With TASK, we obtain for a silicon dangling bond back-bonded to three N atoms with an O atom added, near the interface of Si3N4 on the polar faces of Al0.25Ga0.75N (1.0 Å into the amorphous Si3N4 from interface 2, the N face, (000-1), of Al0.25Ga0.75N against Si3N4) (remark: one site in one model; a lower structure may be missing; the passivant also bonds to other atoms; its rebonding leaves an atom further out short of a bond; the same calculation in HSE06 missed its lab check) a transition level above valence band of Al0.25Ga0.75N (+1/-1) of 1.40 eV.
Calculations on the N_O substitutional defect near the Al2O3/Al0.25Ga0.75N(0001) interface (1.0 Å into the amorphous Al2O3 from interface 1, the Ga face, (0001), of Al0.25Ga0.75N against Al2O3, at a site bonded to 2 Al + 1 Ga) with HSE06 hybrid DFT (remark: one site in one model; this method missed its lab check) yield a transition level above valence band of Al0.25Ga0.75N (0/-1) of 2.42 eV, a transition level below conduction band of Al0.25Ga0.75N (0/-1) of 1.30 eV, a transition level above valence band of amorphous Al2O3 (0/-1) of 2.73 eV and a transition level below conduction band of amorphous Al2O3 (0/-1) of 2.71 eV.